Calculated properties

Calculations on bromine-site tellurium in a sheet of titanium(III) bromide (Te doping level: 16.7%) with RPBE yield a density of states within about 0.4 eV of the Fermi energy of 0.275 states/eV per atom, a near-EF spin polarization of 87.15 %, a total spin moment per cell of 1 Bohr magnetons and a largest on-site spin moment of 0.647 Bohr magnetons.
Calculations on the (110) surface plane of zinc blende SiGe (15.9 Å film with H-terminated surfaces) with DFT (PBE) yield an EA of 3.55 eV.
Calculations on the (010) surface plane of alpha-tin(II) sulfide (space group Pnma) (4.0-Å-thick slab) with HSE06 hybrid DFT yield an IP of 5.48 eV. Measurements on SnS (Pnma) find an ionisation energy of 4.71 eV (single crystal, 300 K, XPS).
Calculations on the (110) surface plane of RuCoSi2 (space group P4/mmm) (8.2-Å-thick slab) with WC (remark: doubtful: it includes the strain energy of another functional's geometry) yield an E_surf of 1.38 J m-2.
With DFT-LDA, we obtain for In3GaTe2Se2 (space group P3m1) a calculated energy gap between occupied and unoccupied states of 0.089 eV.
With PET-OMat-S (machine-learned potential), we obtain for Cs4I3Br (space group Pm-3m) a bulk elastic modulus of 9 GPa.
With DFT (PBE), we obtain for the (11-20) surface plane of ZnHgTe2 (space group R3m) (11.3-Å-thick slab) an EA of 4.25 eV.
With r2SCAN+rVV10, we obtain for NbWSSe3 (space group Pmm2) (remark: doubtful: the cells may differ in a second way, such as a distortion that only some of them made, so their differences needn't come from the stated change) a density of states within about 0.4 eV of the Fermi energy of 0.384 states/eV per atom.
With MACE-MPA-0 (machine-learned potential), we obtain for the (110) surface plane of Mg4ZnO5 (space group C2/m) (8.5-Å-thick slab) an E_surf of 2.11 J m-2.
Calculations on GaAl5N3As3 (space group P3m1) with r2SCAN meta-GGA yield a lattice constant a of 3.556 Å and a c-axis lattice parameter of 17.47 Å.
Calculations on a sheet of MnZnBr4 (space group P2/m) (2 layers) with LDA (VWN) yield a calculated band gap of 1.15 eV.
With HSE06@PBE, we obtain for a (11-20) film of In2GaAs3 (about 11 Å thick ({110} on the underlying cubic axes)) an EA of 4.09 eV.